First-principles data

- PhSH adsorbed on dried amorphous SiO2, with strained, exposed Si and 1.4 free OH per nm², 0.69 intact molecules per nm²: ωB97M-V//r2SCAN+rVV10 (remark: the same calculation in r2SCAN+rVV10 missed its lab check; one small patch, and a learned potential made the glass; the surface is metastable, as it has a lower form) binding energy to the surface (negative if bound) -1.13 eV
- MeSO3H adsorbed on hydroxylated α-Al2O3(0001), with 15.3 bridging OH per nm², 0.73 intact molecules per nm²: rev-vdW-DF2//r2SCAN+rVV10 (remark: not checked against measurements; at best metastable, as a reacted form is lower in r2SCAN+rVV10) binding energy to the surface (negative if bound) -0.58 eV